Compound & Symmetry & System & Theory & Result \\
\hline
Sc2Ni12P7 & P-6 & - & PBEsol+DMFT at 600 K with a fixed double counting, paramagnetic & DMFT gap in the paramagnetic phase 0.0 eV; DMFT quasiparticle mass enhancement m*/mb 1.26; DMFT Sommerfeld coefficient per mole of formula units 28.3 mJ/(mol K²); maximum DMFT instantaneous local moment √⟨m_z²⟩ 1.01 μB; maximum persistent local magnetic moment along one axis in the paramagnetic state (DMFT) 0.10 μB \\
MnFe4Ga & P-3m1 & double counting: fixed, bands: r2scan, kelvin: 600 & r2SCAN+DMFT at 600 K with a fixed double counting, paramagnetic & DMFT gap in the paramagnetic phase 0.0 eV; maximum persistent local magnetic moment along one axis in the paramagnetic state (DMFT) 2.18 μB; maximum DMFT instantaneous local moment √⟨m_z²⟩ 2.84 μB \\
Ge2V2O7 & C2/c & double counting: following, bands: r2scan, kelvin: 1200 & r2SCAN+DMFT at 1200 K, paramagnetic & DMFT gap in the paramagnetic phase 1.65 eV; maximum persistent local magnetic moment along one axis in the paramagnetic state (DMFT) 1.95 μB; maximum DMFT instantaneous local moment √⟨m_z²⟩ 2.14 μB \\
Ni3Cu13 & Im-3m & double counting: fixed, bands: pbesol, kelvin: 600 & PBEsol+DMFT at 600 K with a fixed double counting, paramagnetic & DMFT gap in the paramagnetic phase 0.0 eV; DMFT quasiparticle mass enhancement m*/mb 1.26; DMFT Sommerfeld coefficient per mole of formula units 19.0 mJ/(mol K²); maximum persistent local magnetic moment along one axis in the paramagnetic state (DMFT) 0.13 μB; maximum DMFT instantaneous local moment √⟨m_z²⟩ 0.96 μB \\